Calculated properties

Ru3Pt3Ga (space group P3m1) | r2SCAN | volume: 14 Å^3/atom
Sc2CrCo3 (space group P63/mmc), (11-22) surface | r2SCAN+rVV10 | γ_surf: 2.2 J m⁻²
FeMoF6 (space group #10) | r2SCAN+U | bulk elastic modulus: 34 GPa
BaZnTi2N4 (space group #190) | r2SCAN | enthalpy of formation: -1.3 eV atom⁻¹
Co11Pt4Ge (space group #139) | r2SCAN | mass per unit volume: 12.64 g cm⁻³ | E_hull (compound itself excluded from the hull): 58 meV/atom | atomization energy per atom: 5.00 eV atom⁻¹ | Fermi-level density of states: 0.71 per eV per atom
NbFeSn4 (space group #125) | r2SCAN | enthalpy of formation: 0.1 eV atom⁻¹
Ca2Fe3RhAs4 (space group #132) | r2SCAN | enthalpy of formation: -0.6 eV atom⁻¹
Co3NiSn2 (space group #147) | r2SCAN (remark: the magnetic order is undecided) | largest atomic magnetic moment: 1.97 Bohr magnetons | saturation magnetization: 0.68 T | absolute spin polarisation at the Fermi level: 39 % | energy gain of the FM state over the most stable alternative spin configuration: 0.0 meV per magnetic atom
Cs4RbAu5 (space group P4/mmm) | r2SCAN | enthalpy of formation: -0.4 eV atom⁻¹
LiAg2VO4 (space group #132) | r2SCAN | net magnetization: 0.0 μ_B/atom
Ti4MnGa3 (space group #123), (2 0 1) slab | r2SCAN | work function Φ: 4.5 eV
Fe2Pd3Al6 (space group #164), double counting: fixed, bands: pbesol, kelvin: 600 | PBEsol+DMFT at 600 K with a fixed double counting | magnetic-ion PDOS normalized to the total DOS at the poorer DMFT gap edge (0 when the gap is absent or determined by a wide band): 0.00 %
RbTiCdAs2 (space group Cmme) | r2SCAN | enthalpy of formation: -0.7 eV atom⁻¹
ZrReSi (space group #189), (10-10) slab | r2SCAN | work function Φ: 4.0 eV
HgReCl6 (space group #5) | r2SCAN+rVV10 | enthalpy of formation: -0.9 eV atom⁻¹
KAg3P (space group #194) | r2SCAN | computed band gap: 0.0 eV